Computed values

Calculations on the gas-phase dissociative electron attachment e⁻ + ZrCl(NMe2) → ZrCl⁻ + NMe2 with CCSD(T)//ωB97X-D3(BJ) (remark: not checked against measurements; a ground state's spin is unsure) yield an E$_{th}$ (thermochemical, 0 K) of 2.93 eV.
Calculations on interstitial Zr in monoclinic ZrO2 (P21/c) (charge -1, spin 1/2, about C1 symmetry, nucleus: Zr with 6 O at 2.13 to 2.48 Å and 2 Zr at 2.63 to 2.67 Å, part of the defect, 2.67 Å from the atom with the most spin) with DD-PBE0 on HSE06 geometries (remark: not checked against measurements) yield a ⁹¹Zr quadrupole coupling constant C$_{Q}$ of -56.4 MHz.
With r²SCAN ΔSCF on r²SCAN+rVV10 geometries, we obtain for a C atom (bonded to 3 H and N; the lower in binding energy of 2 such; one of 2 alike) of gaseous bis(1-dimethylamino-2-methyl-2-propoxo)germanium (Ge(dmamp)2) (isolated molecule) a C 1s binding energy (referenced to the vacuum level, calibrated to one measured line) of 290.85 eV, a carbon 1s core-electron binding energy shift (ΔCEBE) from C bonded to 4 H in gaseous CH$_{4}$ of 0.01 eV, an initial-state contribution to the C 1s core-level shift relative to C bonded to 4 H in gas-phase CH$_{4}$ of 0.93 eV and a final-state term of ΔBE(C 1s) vs. gas-phase CH$_{4}$ (reference C bonded to 4 H) of -0.92 eV.
With r²SCAN+rVV10, we obtain for a top Ti atom (originally bonded to 5 O) carrying 4 hfac (the surface has 4 H on its O atoms) on clean anatase TiO$_{2}$ (101) slab (simulation cell with a 1.55 nm² cross-section parallel to the surface) (remark: a state may be metastable; crowded by its periodic images) a Bader charge on Ti of 2.38 e, a net Bader charge of all ligands of -2.72 e, a displacement of the Ti atom toward the vacuum of 2.90 Å, a length of the shortest bond between Ti and a surface atom of 1.86 Å and a no. of Ti-surface bonds left of 1.
With r2SCAN meta-GGA, we obtain for brittle cleavage parallel to the (110) crystallographic plane of GaAs (gallium monoarsenide) (F$\bar{4}$3m, cubic) (cleaved between atomic layers 2.00 Å apart, each surface terminated by both Ga and As) a decohesion energy without relaxation at a separation of 0.15 Å beyond the equilibrium interplanar spacing of 0.064 J/m², a decohesion energy without relaxation at a separation of 0.3 Å beyond the equilibrium interplanar spacing of 0.228 J/m², a decohesion energy without relaxation at a separation of 0.45 Å beyond the equilibrium interplanar spacing of 0.447 J/m², a decohesion energy without relaxation at a separation of 0.6 Å beyond the equilibrium interplanar spacing of 0.690 J/m², a decohesion energy without relaxation at a separation of 0.67 Å beyond the equilibrium interplanar spacing of 0.806 J/m² and a decohesion energy without relaxation at a separation of 0.8 Å beyond the equilibrium interplanar spacing of 1.017 J/m².
Calculations on the reaction O-H* + SiH3(NiPr2) → O-SiH2(NiPr2)* + H2 (SiH3(NiPr2) = (diisopropylamino)silane) on methylated amorphous SiO2 (a model of SiOCH), with 2.8 Si-CH3 and 1.4 OH per nm² (1.45 nm² cell, gas at 10 Pa) with transition-state theory on HSE06-D3(BJ)//r²SCAN+rVV10 (remark: r2SCAN+rVV10 missed its lab check on sticking probabilities; one patch of a glass that a learned potential made; the slab may have a lower form; with estimated vibrations) yield a log10 of net reaction events per site per second at 150 °C, disregarding competing reactions of -12.2, a log10 of net reaction events per site per second at 250 °C, disregarding competing reactions of -10.5, a log10 of net reaction events per site per second at 350 °C, disregarding competing reactions of -9.2 and a log10 of net reaction events per site per second at 450 °C, disregarding competing reactions of -8.3.
Calculations on atomic O on C-precovered Mo(110) (7.1 C/nm²) (1.12 nm² of surface per periodic cell) with r²SCAN+rVV10//rev-vdW-DF2 (remark: the same calculation in rev-vdW-DF2 missed its lab check on clean surfaces; the surface itself rearranges; the layer rearranges into a lower form than its reference; the layer has a lower arrangement that the search missed; the search may have missed a lower arrangement of the layer; may include a further rebuilding of the surface) yield a ΔE$_{form}$ (ref. H$_{2}$O(g) and H$_{2}$(g)) of -1.99 eV and a ΔΔE_ads vs. clean surface (positive = weaker binding) of -0.07 eV.
With HSE06 hybrid DFT, we obtain for a missing Zn atom neighboring a missing Zn atom in InGaZnO$_{4}$ (indium gallium zinc oxide) (P2/m, monoclinic) (ordered cation arrangement, most stable geometry at each charge q) (remark: the pair may not be bound; an unsure charge correction; not checked against measurements) a pressure coefficient of the energy separation from the VBM up to the (-1/-3) level of -3 meV/GPa and a rate of change with pressure of E$_{C}$ − E$_{T}$ for the (-1/-3) level of 26 meV/GPa.
Calculations on the gas-phase reaction Si(vinyl)F3 → SiHF3 + C2H2 with PBE0-D3(BJ) yield an absolute value of the TS imaginary frequency of 711 1/cm, a transition-state C-H bond length (bond being broken) of 1.632 Å, a transition-state Si-C bond length (bond being broken) of 2.080 Å and an interatomic distance between silicon and hydrogen in the transition state, for the bond that forms of 1.547 Å.
With transition-state theory on r²SCAN+rVV10, we obtain for one Ar atom in a-Ta$_{2}$O$_{5}$ (diffusion bottleneck of a single cell, in an Ta5O5 ring, centered 1.9 Å from the closest atom of the guest-free glass, closest contact d(Ar–O) = 2.65 Å) (remark: not checked against measurements; a learned potential made the glass; uncertain by an order of magnitude or more; a real film may be far more permeable) a decimal logarithm of the permeability P (mol m⁻¹ s⁻¹ Pa⁻¹) of that simulation cell in the dilute-gas limit at 25 °C of -39.8, a decimal logarithm of the permeability P (mol m⁻¹ s⁻¹ Pa⁻¹) of that simulation cell in the dilute-gas limit at 200 °C of -30.4 and a decimal logarithm of the permeability P (mol m⁻¹ s⁻¹ Pa⁻¹) of that simulation cell in the dilute-gas limit at 400 °C of -25.6.
With HSE06-D3(BJ)//r²SCAN+rVV10 with a CCSD(T) cluster correction, we obtain for the reaction PH3(g) → PH2* + H* (dissociative adsorption) at the two atoms of one dimer (bare Si and bare Si) on hydrogen-passivated (2×1) reconstruction of the silicon (001) surface, outside the reaction site (cell cross-section 2.36 nm² parallel to the surface) (remark: r2SCAN+rVV10 missed its lab check on barriers) a transition-state energy relative to the adsorbed state of 0.77 eV, a ΔE‡ measured from the infinitely separated reactants of -0.26 eV and a reverse activation energy of 2.21 eV.
With ωB97M-V//ωB97X-D3(BJ), we obtain for gaseous ReH4 (name: rhenium tetrahydride) a Re 5d contribution to the hole orbital after ionisation without geometry relaxation of 100 % and a root-mean-square orbital radius r$_{rms}$ of the electron removed by vertical ionization of 1.2 Å.
With r²SCAN-D4/SMD//B3LYP-D4 with no outer waters, we obtain for the aqueous equilibrium [Cu(H2O)4]⁺ + C3H3NS ⇌ [Cu(C3H3NS)(H2O)3]⁺ + H2O (ligand, in any protonation state: thiazole) (remark: the same calculation in ωB97M-V/SMD missed its lab check; the method's mean absolute error on like measurements is 8.8 log units) a base-10 logarithm of the binding constant K at 25 °C of 5.5.
Calculations on hydrogen abstraction from NH$_{3}$* by hfac* yielding NH$_{2}$* and Hhfac* on the (111) face of iridium (Hhfac: hexafluoroacetylacetone (enol), hfac: hexafluoroacetylacetonate) with harmonic transition-state theory on r²SCAN+rVV10//rev-vdW-DF2 (remark: the same calculation in rev-vdW-DF2 missed its lab check on barriers; a lower minimum lies just before the saddle) yield a log10 of the forward rate constant in s⁻¹ at 200 °C, per site at unit coverages of 3.9, a log10 of the forward rate constant in s⁻¹ at 300 °C, per site at unit coverages of 5.3 and a log10 of the forward rate constant in s⁻¹ at 400 °C, per site at unit coverages of 6.3.
Calculations on the RhH(CH$_{2}$CHCH$_{2}$)$_{2}$···BH$_{2}$CH$_{2}$CHCH$_{2}$ product complex formed by gas-phase ligand exchange between Rh(CH$_{2}$CHCH$_{2}$)$_{3}$ and BH$_{3}$ (calculated as a singlet) with ωB97X-D3(BJ) yield a S − ΣS(free reactants) at 298 K, 1 bar of -139.5 J/(mol K), a length of the extra rhodium-boron bond connecting the two reaction partners of 2.22 Å, a Rh-B MBO (additional reactant–reactant bond) of 0.37, a length of the extra rhodium-hydrogen bond connecting the two reaction partners of 1.77 Å, a Rh-H MBO (additional reactant–reactant bond) of 0.32 and a net Hirshfeld charge on the first reactant moiety of 0.24 e.
Calculations on an ordered monolayer of the thiol C4H10S (R-SH → RS* + H*, R = butyl, H* on a surface anion) on bare monoclinic HfO2(001) (3.79 molecules per nm², 1 per cell) with BEEF-vdW on rev-vdW-DF2 geometries (remark: not checked against measurements) yield a SAM formation energy per molecule vs the unfunctionalized surface and gas-phase precursor (negative if exothermic) of -1.14 eV.
Calculations on a polar Pca2_1 Hf$_{0.5}$Zr$_{0.5}$O$_{2}$(001) slab between the (110) faces of two tungsten electrodes shorted together (8 cation planes thick, ordered alloy, bcc W strained to fit the film, abrupt single-domain model, polarization counted from cubic fluorite, with 1 O added for each outermost cation at its top interface, polarized toward the top interface, at the interface that the polarization points away from) with r²SCAN+rVV10 (remark: not checked against measurements) yield an interfacial separation (outermost film cations to first electrode plane) of 2.78 Å, a rumpling of the electrode's first atomic plane of 0.22 Å, a Q$_{Bader}$/A of the electrode's nearer half of 3.23 e/nm², a mean QTAIM charge of the outermost O atoms in the film of -1.26 e and a furthest extent of the film's oxygen beyond its last cation layer towards the electrode of 1.47 Å.
Calculations on an O atom (bonded to 2 In and 2 Zn at 1.90 to 2.19 Å) in amorphous indium zinc oxide with an atomic In:Zn ratio of 1:3 (pristine, quenched model 2) with HSE06 on r²SCAN geometries (remark: such values missed their lab check; a learned potential made the glass) yield an electric quadrupole coupling constant C_Q of the O-17 nucleus of 2.57 MHz.
Calculations on a free-standing fluorite (Fm-3m) CeO$_{2}$(100) slab with 6 cation layers (each surface carrying 3 added H$_{2}$O per 29 Å²) with r²SCAN+rVV10 (remark: not checked against measurements; some molecules are loosely bound and turn easily; sensitive to the arrangement of H) yield a Δd_1,2/d$_{bulk}$ (cation layers counted from the higher-vacuum-level face) of 0.0 %, a Δd_2,3/d$_{bulk}$ (cation layers counted from the higher-vacuum-level face) of 0.0 %, a Δd_3,4/d$_{bulk}$ (cation layers counted from the higher-vacuum-level face) of 0.0 %, a Δd_4,5/d$_{bulk}$ (cation layers counted from the higher-vacuum-level face) of 0.0 % and a Δd_5,6/d$_{bulk}$ (cation layers counted from the higher-vacuum-level face) of 0.0 %.
Calculations on the third intermediate in the aqueous cleavage of the Si-N bond of Si(NH2)3-NH2 (a cluster model of silicon nitride) by water (helped by acetic acid) (3 further explicit waters, etchant at 1 mol/L, associative path; at this point: adduct) with B3LYP-D4/C-PCM yield a length of the Si–N bond to the leaving group of 1.758 Å, a new Si–O bond length of 1.769 Å and an angle of the new bond relative to the bond to the leaving group of 90 °.
With HSE06 (partly with r²SCAN force constants) + T-matrix and Boltzmann transport, we obtain for Ge replacing Ga in corundum-type gallium sesquioxide (+1 charge state, 1 × 10²⁰ defects per cm³, at 300 K within the relaxation time approximation, excluding scattering by free carriers) (remark: the same calculation in r2SCAN missed its lab check on dopants that give free carriers; the defect's scattering is probably a little low) a frequency below which phonons contribute 50% of κ$_{L}$ of 2.6 THz and a Λ$_{ph}$ at 50% cumulative κ$_{ph}$ of 59 nm.
With B2GP-PLYP-D3(BJ)//ωB97X-D3(BJ), we obtain for the gas-phase ion-pair formation e⁻ + SnMe3(OAc) → SnMe3⁺ + OAc⁻ + e⁻ (remark: not checked against measurements) an E$_{th}$ (thermochemical, 0 K) of 7.28 eV.
Calculations on the hcp Ti(0001) / C54 TiSi2(001) junction (bottom → top, 19:7 surface cells, max. strain 0.9%, θ = 11° between close-packed rows of successive crystals, axes a < b < c) with RPBE (remark: the same calculation in r2SCAN missed its lab check; an idealized interface) yield a work of adhesion of TiSi$_{2}$ on Ti of 3.28 J/m².
Calculations on Zr replacing B in Al$_{7}$BN$_{8}$ (Cm, monoclinic) (ordered alloy) with HSE06 hybrid DFT (remark: less sure for a partly filled d or f shell; the host's gap may be too narrow; this method missed its lab check) yield a (+1/0) donor level above the valence band of 4.08 eV and a donor ionization energy (+1/0) of 0.97 eV.